DFT results

crystal & space group & system & theory & remark & equilibrium activation energy Q for diffusion via Ru vacancies in the Ru-rich limit, measured from its lowest-energy site [eV] & equilibrium activation energy for diffusion by the Al vacancy mechanism, relative to its most stable site (Ru-rich limit) [eV] & equilibrium activation energy for diffusion by the Ru vacancy mechanism, relative to its most stable site (Al-rich limit) [eV] & equilibrium activation energy Q for diffusion via Al vacancies in the Al-rich limit, measured from its lowest-energy site [eV] \\
\hline
cubic RuAl & Pm-3m & Au in solid solution, chemical potentials bounded by the elemental phases or spontaneous vacancy formation, competing compounds not considered & RPBE on r2SCAN geometries & the same calculation in r2SCAN missed its lab check; this route is in doubt & 3.69 & 6.46 & 2.43 & 10.26 \\